When an O atom (in a molecule with no bond to the surface; bonded to H and C; accepting an H bond from O, donating an H bond to O) of intact adsorbed hexafluoroacetylacetone (enol) on α-cristobalite SiO2(101) surface with 4.9 single silanol groups per nm² (adsorbate coverage of 0.61 per nm²) is calculated with r2SCAN on r2SCAN+rVV10 geometries, the ground-state partial charge on O from Bader analysis is -1.24 e, the Bader charge on O in the core-hole state, including the charge of the hole is -0.94 e and the ΔN_Bader of the adsorbate (core-hole state minus ground state, overestimates charge transfer) is 0.07.
We ran r2SCAN on r2SCAN+rVV10 geometries on a surface O atom (bonded to 3 Hf, and to Hf of the adsorbate; 3.7 Å below the adsorbate-free surface's top heavy atom; one of 2 alike) beside intact adsorbed HfF4 on a-HfO2 with OH coverage of 6.7 nm⁻² (adsorbate coverage of 0.84 per nm²) (remark: one small patch, and a learned potential made the glass) and found that its ground-state partial charge on O from Bader analysis is -1.35 e, its Bader charge on O in the core-hole state, including the charge of the hole is -0.81 e and its max–min spread in initial-state O 1s chemical shifts among like atoms is 0.11 eV.